Q: What does PBEsol give for W4Ru3 [R3m, No. 160]?
A: The average DOS within approximately ±0.2 eV of the Fermi level is 1.048 states/eV per atom, the G_Hill is 69.77 GPa, the VRH-averaged elastic modulus E is 193.6 GPa, the C11 is 433.4 GPa, the C12 is 214.3 GPa and the C13 is 211.1 GPa.

Task: estimate the HSE12s result for HfNbN2 [Pmm2, No. 25].
Answer: average DOS within approximately ±0.2 eV of the Fermi level 0.460 states/eV per atom and average Fermi velocity 3.690 10⁵ m/s

Task: estimate the SevenNet-0 (machine-learned potential) result for Ge4S2SeTe [I-4m2, No. 119] (at 1.5 GPa).
Answer: mean atomic volume 22.4 Å³/atom

Task: estimate the PBEsol result for Ca5Sb2OTe [P4/mmm] (remark: without LO-TO splitting).
Answer: top zone-centre optical mode 364 cm-1

Task: estimate the PBEsol result for BaNbBiO6 [P312, No. 149].
Answer: static relative permittivity 19.7

Task: estimate the PET-OMAD-S (machine-learned potential) result for CsNaAg2Se2 [P-3m1, No. 164].
Answer: bulk modulus K 32 GPa

Task: estimate the r2SCAN result for Nb2InB2 [Cmmm].
Answer: ρ(300 K) 33.0 micro-ohm cm

Task: estimate the vdW-DF-C09 result for ordered ZrS1.5Se0.5 [C2/m, No. 12] (remark: doubtful).
Answer: electron effective mass m* 0.46 mₑ

Q: What does HSE06 give for cristobalite-type boron arsenate?
A: The calculated direct gap Eg,dir is 7.295 eV.

Task: estimate the r2SCAN result for Nb3W2 [R-3m, No. 166].
Answer: mean atomic volume 17.1 Å³/atom

Q: What does MACE-MPA-0 (machine-learned potential) give for Ti2V3Cu [R-3m]?
A: The C44 is 59.17 GPa, the Voigt-Reuss-Hill Poisson ratio ν_VRH is 0.336, the vL (polycrystal) is 5.702 km/s, the transverse sound velocity vt of the polycrystalline aggregate is 2.835 km/s and the Debye temperature from elastic wave velocities is 388.0 K.

Task: estimate the HSE06 result for Cu3SeS [R3, No. 146].
Answer: mean atomic volume 16.2 Å³/atom

Q: What does LDA give for gamma''-NbNi3 [I4/mmm]?
A: The average DOS within approximately ±0.2 eV of the Fermi level is 0.419 states/eV per atom and the average Fermi velocity is 4.033 10⁵ m/s.

Task: estimate the PBEsol result for Ba2SrRuSe6 [I4/m, No. 87].
Answer: mass density 5.613 g/cc, mean distance to the closest neighbouring atom 2.701 Å, lattice constant a 6.857 Å, lattice constant c 11.79 Å and average distance from the Se site to its first coordination shell 2.532 Å

Task: estimate the PBEsol result for ScIn2AlN4 [R-3m] (+3.6% biaxial strain in the (0001) plane, other dimensions held).
Answer: strain energy 41.36 meV per atom and mean biaxial stress (tension positive) 15.60 GPa

Q: What does PBEsol give for MgGeN2 [R-3m] (+0.5% uniaxial strain along [11-20])?
A: The lowest zone-centre optic mode frequency (negative when imaginary) is 209.0 cm-1, the lattice thermal conductivity perpendicular to the c axis at 300 K is 19.09 W m⁻¹ K⁻¹ and the isotopically pure lattice thermal conductivity κ_pure at 300 K, averaged over x, y and z is 18.46 W m⁻¹ K⁻¹.